crystal; space group; case; functional; remark; configurational energy (P3̄m1 ordering taken as zero) [meV/atom]
ordered Al₀.₅Ga₀.₅N; R3̄m; -; revTPSS; doubtful: it includes the strain energy of another functional's geometry; 5.178
FeMn; P6̄m2; P6̄m2 ordering, 64% unlike pairs; MEAM (force field); -; 106.7
ordered RuSi₀.₅Ge₀.₅; P3m1; -; r²SCAN+rVV10; doubtful: it includes the strain energy of another functional's geometry; 8.411